Crystal; System; Method; Remark; Isotropic HFCC of magnesium-25 [MHz]; ²⁵Mg axial hyperfine parameter b (A∥ = a + 2b) [MHz]
periclase (MgO); Na at the Mg position next to a Mg vacancy defect (NaMg–VMg), charge +1, spin 2, about C2v symmetry, nucleus: Mg with 6 O at 2.00 to 2.23 Å, 4.7 Å from the atom with the most spin, mean of 2 alike; r²SCAN on HSE06 geometries; the isotropic part lacks core polarization; 1.12; -0.16